Simulation summary

[r2SCAN+rVV10] trigonal Zr₃Se₅ (P3m1): cell volume per atom = 24.0 A^3/atom
[r2SCAN] CuTiNbO5 (P21): enthalpy of formation = -2.57 eV atom⁻¹
[r2SCAN+U] Ni3Fe2GeO8 (R-3m): cell volume per atom = 10.2 A^3/atom
[r2SCAN] orthorhombic Fe₃CoNi₄B₄ (Aem2): modulus of elasticity in shear = 119 GPa, elastic modulus (E) = 308 GPa
[PBEsol+DMFT at 600 K with a fixed double counting, paramagnetic] FeRu3 (P-6m2), double counting: fixed, bands: pbesol, kelvin: 600: DMFT bandgap Eg in the PM phase = 0.0 eV, DMFT mass renormalization = 1.66, Sommerfeld parameter γ per f.u. in dynamical mean-field theory (DMFT) = 15.8 mJ/(mol K²), maximum single-axis long-lived local moment of the paramagnetic phase from DMFT = 1.01 Bohr magnetons, largest equal-time local moment along one axis in DMFT = 2.17 Bohr magnetons
[r2SCAN] monoclinic BaCoTe₃ (P2₁/m): density = 6.09 g cm⁻³, E_compound − E_competing phases = 58 meV/atom, cohesive energy per atom = 3.61 eV atom⁻¹, total DOS at the Fermi energy = 0.35 per eV per atom
[PBEsol] cubic Cr₃Co₂SiC(110) slab (Fd-3m): surface energy per unit area = 3.14 J m-2
[HSE06] orthorhombic Ag₂SnTe₃ (Immm): computed bandgap = 0.00 eV [experimental value: Ag2SnTe3 (phase not stated): band gap 0.08 eV (thermal gap, transport)]